1. Pd4Sn7Bi (R3m): r²SCAN bulk modulus 87 GPa
2. hexagonal Ti2V3Si (P6_3/mmc, no. 194), non-spin-polarized: r²SCAN bulk modulus 160 GPa
3. orthorhombic Fe3O2(BO3) (Pbam, no. 55): r2SCAN+U bulk modulus 172 GPa
4. tetragonal LiIrGe4 (I4/mcm, no. 140): r²SCAN bulk modulus 101 GPa
5. trigonal Al3O3(BO3) (P-3, no. 147): r2SCAN+rVV10 bulk modulus 108 GPa
6. rhombohedral Ti5InC4 (R3m, no. 160): r²SCAN bulk modulus 187 GPa
7. Tl2SnCl6 (Fm-3m): r²SCAN bulk modulus 18 GPa
8. tetragonal Ti3Be5 (P4/mmm, no. 123): r²SCAN bulk modulus 122 GPa
9. antiperovskite Mn3PtN: r²SCAN bulk modulus 140 GPa
10. monoclinic Ni4ZnGaP2 (Pm, no. 6), non-spin-polarized: r²SCAN bulk modulus 156 GPa
11. hexagonal EuCdSn (P6_3mc, no. 186): r²SCAN bulk modulus 46 GPa
12. GdRh5H3 (P-6m2): r²SCAN bulk modulus 174 GPa
13. rhombohedral Li2SnF6 (lithium hexafluorostannate) (R-3, no. 148): r2SCAN+rVV10 bulk modulus 29 GPa
14. tetragonal LiPt2Ga (I4/mmm, no. 139): r²SCAN bulk modulus 170 GPa
15. orthorhombic YbLuGa4 (Pmmn, no. 59): r²SCAN bulk modulus 69 GPa
16. orthorhombic GdSn3N5 (Cmcm, no. 63): PBE bulk modulus 159 GPa